First-principles data

compound; system; theory; remark; energy relative to 0.625 perovskite SrTiO3 + 0.375 perovskite LaAlO3 [meV per formula unit]
perovskite SrTiO3 with 3 Sr replaced by La and 3 Ti by Al in a supercell of 8 formula units; one quasi-random cell, stress-free; r²SCAN+rVV10; not checked against measurements; 46.5